O6 Pb2 Si1 Ti1 (space group #123)
functional: MACE-MPA-0 (machine-learned potential)
remark: without LO-TO splitting
highest-frequency Γ mode without LO–TO splitting: 687 1/cm

Pt3Au6ZnHg2 (space group Cmm2), +2% biaxial strain in the (100) plane
functional: PET-OMat-S (machine-learned potential)
remark: without LO-TO splitting
highest-frequency Γ mode without LO–TO splitting: 163 1/cm